{"formula": "InTlF6", "sg": "R-3", "xc": "PBEsol", "c33 [GPa]": 57.19, "c44 [GPa]": 32.34, "ν_H": 0.179, "aggregate compressional wave velocity V_P [km/s]": 2.669, "transverse wave speed c_T in a polycrystalline solid [km/s]": 1.669, "Θ_D (elastic) [K]": 220.2}
{"formula": "Hf3Cr2In3", "sg": "Immm, #71", "case": "spins antiparallel between neighbouring (010) planes", "xc": "HSE06", "remark": "doubtful: it includes the strain energy of another functional's geometry", "energy difference ΔE relative to the ferromagnetically initialised solution [meV per Cr atom]": -483.3}
{"formula": "Zn2AuGaSe4", "sg": "I-42m, #121", "xc": "HSE06", "calculated direct gap E_g,dir [eV]": 1.327}
{"formula": "AgIn2F7", "sg": "R-3m", "case": "-2.25% uniaxial strain along [0001]", "xc": "r2SCAN", "remark": "doubtful: two programs disagree under PBEsol", "calculated band gap E_g [eV]": 0.98}